First-principles data

At the optB86b-vdW level, a single HfSe2 sheet on a polar monolayer Al2Se3 substrate of the α-In2Se3 structure type (1×1 on 1×1 cells, the polar layer strained to fit, the polar layer's dipole away from HfSe2, which lies on its sixfold side) (remark: not checked against measurements; sensitive to the choice of valence shells) shows an Eb of 21.62 meV Å⁻² and a distance from the top atomic plane of the lower layer to the bottom atomic plane of the upper layer of 3.100 Å.

At the optB86b-vdW level, a HfSSe (Se-Hf-S from the bottom) on ZrS2 bilayer as its top layer slides from the AbC AbC into the AbC BcA stacking (sites lettered from the bottom, anions in capitals, strained to a common lattice) (remark: not checked against measurements; sensitive to the choice of valence shells) shows a binding energy between the layers in AbC AbC stacking of 22.47 meV Å⁻², a sliding energy barrier from AbC AbC stacking of 31.74 meV per unit cell, a sliding energy barrier per unit area, starting from AbC AbC stacking of 2.733 meV Å⁻², a sliding barrier out of AbC BcA stacking of 2.90 meV per unit cell and a theoretical interlayer shear strength, sliding out of AbC AbC stacking of 504 MPa.

At the rev-vdW-DF2 level, 5-layer GaS with AbbA CaaC AbbA CaaC AbbA stacking (sites lettered from the bottom, anions in capitals) (remark: not checked against measurements; this method probably binds layers somewhat too strongly) shows an interlayer binding energy per interface of 15.91 meV Å⁻².

At the optB86b-vdW level, a 4-monolayer MoS2 film stacked AbA, CaC, BcB, CbC from bottom to top (sites lettered from the bottom, anions in capitals) (remark: not checked against measurements; this method probably binds layers somewhat too strongly) shows an interlayer binding energy per interface of 25.26 meV Å⁻².

At the optB86b-vdW level, a bilayer of GaSe-type Ga2SSe (Se-Ga-Ga-S from the bottom) on SnS2 sliding from AbC AbbA to AbC BccB stacking (sites lettered from the bottom, anions in capitals, strained to a common lattice) (remark: not checked against measurements; sensitive to the choice of valence shells) shows an interlayer binding energy (in AbC AbbA stacking) of 19.66 meV/Å², a sliding barrier height leaving AbC AbbA stacking of 16.96 meV per unit cell, a sliding barrier per area out of AbC AbbA stacking of 1.449 meV Å⁻², a ΔE_slide out of AbC BccB stacking of 14.58 meV per unit cell and a peak interlayer shear stress (out of AbC AbbA stacking) of 341 MPa.

At the optB86b-vdW level, a 5-layer stack of BN in Ab Ca Ab Ba Ac stacking (sites lettered from the bottom, anions in capitals) (remark: not checked against measurements; this method probably binds layers somewhat too strongly) shows an interlayer binding energy per interface of 25.50 meV Å⁻².

At the optB86b-vdW level, a film of 4 WSe2 monolayers stacked AbA, BcB, CaC, AcA from bottom to top (sites lettered from the bottom, anions in capitals) (remark: not checked against measurements; sensitive to the choice of valence shells) shows an interlayer binding energy per interface of 25.00 meV Å⁻².

At the rev-vdW-DF2 level, a 5-layer stack of H-MoTe2 in AbA BcB AbA BcB CaC stacking (sites lettered from the bottom, anions in capitals) (remark: not checked against measurements; sensitive to the choice of valence shells) shows an interlayer binding energy per interface of 22.83 meV Å⁻².

At the optB86b-vdW level, a parallel bilayer of GaSe-type AlSe on PtSe2 sliding from AbC AbbA to AbC BccB stacking (sites lettered from the bottom, anions in capitals, strained to a common lattice) (remark: not checked against measurements; sensitive to the choice of valence shells) shows an interlayer binding energy (in AbC AbbA stacking) of 20.21 meV/Å², a sliding barrier height leaving AbC AbbA stacking of 18.03 meV per unit cell, a sliding barrier per area out of AbC AbbA stacking of 1.497 meV Å⁻², a ΔE_slide out of AbC BccB stacking of 13.61 meV per unit cell and a peak interlayer shear stress (out of AbC AbbA stacking) of 355 MPa.

At the LDA level, a bilayer of GaSe-type GaInTe2 (Te-Ga-In-Te from the bottom) on GaSe-type GaInTe2 (Te-In-Ga-Te from the bottom) sliding from AbbA BaaB to AbbA CbbC stacking (sites lettered from the bottom, anions in capitals) (remark: not checked against measurements; the LDA lacks long-range dispersion) shows an interlayer binding energy (in AbbA CbbC stacking) of 11.19 meV/Å².

According to LDA, a PtSe2-supported ZrSSe layer (Se-Zr-S bottom to top) under the AbC AcB → AbC BaC sliding transition (sites lettered from the bottom, anions in capitals, strained to a common lattice) (remark: not checked against measurements; rough, as the gap is nearly or fully closed; the LDA lacks long-range dispersion) has an Eb (AbC BaC stacking) of 14.67 meV Å⁻².

At the r2SCAN+rVV10 level, ML GaSe atop polar ML CuBiP2Se6 (√3×√3 on 1×1 cells, rotated by 30°, the polar layer strained to fit, the polar layer's dipole towards GaSe, which lies on its side with the Cu) (remark: not checked against measurements) shows an Eb of 15.78 meV Å⁻², a distance from the top atomic plane of the lower layer to the bottom atomic plane of the upper layer of 3.280 Å, an out-of-plane electrostatic potential difference Δφ, vacuum above minus below of 0.257 V and a sheet density of electrons donated to GaSe by the polar layer of 1.04 ×10¹² cm⁻².

At the rev-vdW-DF2 level, a 4-layer stack of InSe in AbbA BccB CbbC AccA stacking (sites lettered from the bottom, anions in capitals) (remark: not checked against measurements; sensitive to the choice of valence shells) shows an interlayer binding energy per interface of 15.75 meV Å⁻².

According to r2SCAN+rVV10, a bilayer of H-MoSTe (Te-Mo-S from the bottom) on MoSe2 sliding from AbA BcB to AbA CaC stacking (sites lettered from the bottom, anions in capitals, strained to a common lattice) (remark: not checked against measurements) has an interlayer binding energy Eb (AbA CaC stacking) of 21.75 meV Å⁻², an activation energy for sliding away from AbA CaC stacking of 17.32 meV per unit cell, an E_barrier/area for interlayer sliding from AbA CaC of 1.808 meV Å⁻², a sliding barrier out of AbA BcB stacking of 10.61 meV per unit cell and a maximum interlayer shear stress for sliding out of AbA CaC stacking of 448 MPa.

At the LDA level, a bilayer of GaSe-type Ga2SSe (Se-Ga-Ga-S from the bottom) on PtSe2 sliding from AbC AbbA to AbC BccB stacking (sites lettered from the bottom, anions in capitals, strained to a common lattice) (remark: not checked against measurements; the LDA lacks long-range dispersion) shows an interlayer binding energy (in AbC AbbA stacking) of 10.70 meV/Å².

According to rev-vdW-DF2, monolayer MgCl2 sliding on monolayer HfS2 from the antiparallel AbC AcB to the antiparallel AbC BaC configuration (sites lettered from the bottom, anions in capitals, strained to a common lattice) (remark: not checked against measurements; this method probably binds layers somewhat too strongly) has an Eb (AbC AcB stacking) of 14.64 meV Å⁻², a ΔE_slide out of the AbC AcB stacking configuration of 14.18 meV per unit cell, an interlayer sliding barrier per area (AbC AcB start) of 1.247 meV Å⁻² and a ΔE_slide out of the AbC BaC stacking configuration of 6.98 meV per unit cell.